Computed values

CaLu3Pd4 (space group #229) by r2SCAN -> enthalpy of formation -0.9 eV/atom
CsCl-type CsF (space group Pm-3m) by r2SCAN+rVV10 -> calculated Eg^dir 6.72 eV
Hf4ON4 (space group #8) by r2SCAN+rVV10 -> enthalpy of formation -2.2 eV/atom
BiPO4 (space group C2/c) by r2SCAN+rVV10 -> total magnetic moment per atom 0.0 μB per atom
LaRu4Ir4Ga8 (space group #139) by PBEsol, Reuss's bound at 300 K -> Reuss-averaged bulk modulus at room temperature (PBEsol) 189.6 GPa
Ti4CCl4 (space group #164) by r2SCAN -> α_sol (flat surface) 62 %, plasmonic quality factor −ε1/ε2 at 633 nm 0.00, reflectance R at λ = 633 nm 34 %, daylight transmittance at a film thickness of 10 nm 39 %
Hg4SiS6 (space group #9) by HSE06 -> enthalpy of formation -0.4 eV/atom
LuPt2Si (space group #194), wavelength: 633, thickness: 10 by PBEsol, from the optical spectrum -> free-carrier plasma frequency ωp 4.80 eV